Computed values

We ran PBEsol on Al-doped, O-deficient tetragonal Hf0.5Zr0.5O2 (P42/nmc) with Al on 12.5% of cation sites and compensating vacancies on 3.12% of O sites (clamped to the polar phase's (111) plane at +2% biaxial strain, in its own lowest orientation, one quasi-random Hf14Zr14Al4O62 cell) (remark: the same calculation in r2SCAN+rVV10 missed its lab check; the tetragonal cell is distorted, and is tetragonal only on average) and found that its energy difference with respect to the film in the monoclinic phase is -22.4 meV per formula unit.